Calculated properties

Within DFT (r2SCAN), the Hf-Fe-Ni compound HfFeNi4 (F-43m) is found to have a net magnetic moment μ of 0.69 Bohr magnetons per atom. CrFeLaMnN4 (Cc) was studied in DFT (r2SCAN), where its net magnetic moment μ equals 0.25 Bohr magnetons per atom. hafnium titanium chromium germanide (HfTi2Cr3Ge3) (Pnma) was studied in DFT (r2SCAN), where its net magnetic moment μ equals 0.00 Bohr magnetons per atom. chromium nickel silicide (CrNiSi2) (R3) was studied in DFT (r2SCAN), where its net magnetic moment μ equals 0.00 Bohr magnetons per atom.